formula & space group & experiment & functional & static k value \\
\hline
cristobalite-type BPO$_4$ & - & - & HSE06 & 4.6 \\
K$_4$MnO$_4$ & P$\bar{1}$ & - & r2SCAN, with HSE06's ε∞ & 7.8 \\
CuTaO$_3$ & C2/m & - & HSE06 & 11.7 \\
Nd$_2$O$_3$ & Ia$\bar{3}$ & Nd2O3 (phase not stated): static permittivity 27 (gate dielectric) & r2SCANh & 13.8 \\
RbCuO$_2$ & Cmcm & - & r2SCANh & 6.0 \\
Ge2MoO6 & C2/c & - & r2SCAN+U+rVV10, with HSE06's ε∞ & 10.6 \\
Li$_3$SbSe$_4$ & Pmn2$_1$ & - & r2SCANh & 6.8 \\
chalcopyrite BeGeAs$_2$ & - & - & HSEsol & 11.5 \\
RbCrSnS4 & Pm & - & r2SCAN+rVV10, with PBEsol+U's ε∞ & 10.1 \\
MgSnAsP & Cc & - & r2SCANh & 10.8 \\
Si2ON2 & Cmc21 & static permittivity 6.1 (orthorhombic, ceramic, sintered with Li2O additive) & r²SCAN & 5.9 \\
PbPdF$_4$ & I4/mcm & - & PBE0 & 16.0 \\
Ag$_2$InGaO$_4$ & P$\bar{3}$m1 & - & r2SCANh & 9.7 \\
Zn$_2$MnTa$_2$O$_8$ & C2/c & - & r2SCAN+U, with HSE06's ε∞ & 17.7 \\
BaLaGa$_3$O$_7$ & Cmm2 & - & r²SCAN & 11.7 \\
Li$_2$ZnSnS$_4$ & Pmn2$_1$ & - & r²SCAN & 7.4 \\
Na$_2$Ge(OH)$_6$ & P$\bar{3}$ & - & r²SCAN & 5.8 \\
PaSbO5 & C2/c & - & HSE06 & 14.5 \\
BaRe2O8·H2O & P-1 & - & r2SCANh & 6.3 \\
Ca$_2$Cd$_2$TeSe$_3$ & C2 & - & HSEsol & 7.6 \\
Zn$_2$HfO$_4$ & P4$_1$22 & - & HSE06 & 15.1 \\
BaSr$_2$O$_3$ & P$\bar{3}$m1 & - & r2SCAN0 & 21.3 \\
La$_4$Ti$_3$O$_{12}$ & R$\bar{3}$ & - & r²SCAN & 58.5 \\
Zn(N$_3$)$_2$ & C2 & - & r²SCAN & 5.0 \\
stannite Cu2ZnGeS4 & I-42m & - & HSE06 & 8.9 \\
Nd$_{2}$PbSi$_{2}$Se$_{8}$ & Cc, monoclinic & - & r2SCAN+rVV10 & 15.9 \\
Li$_2$Al$_2$CrSbO$_8$ & Cm & - & r2SCAN+U, with HSE06's ε∞ & 8.8 \\
BaCa$_2$RhO$_5$ & Immm & - & r2SCAN, with PBEsol+U's ε∞ & 26.5 \\
ringwoodite (Mg$_2$SiO$_4$) & - & Mg2SiO4 (forsterite, Pnma): static permittivity 6.22 (298 K) & r2SCAN+U & 7.5 \\
CuZn2AlSe4 & I-42m & - & r2SCANh & 8.8 \\
Sc$_3$AlO$_6$ & R$\bar{3}$ & - & HSE06 & 12.6 \\
Rb$_2$Ti$_4$O$_9$ & C2/m & - & r2SCANh & 17.8 \\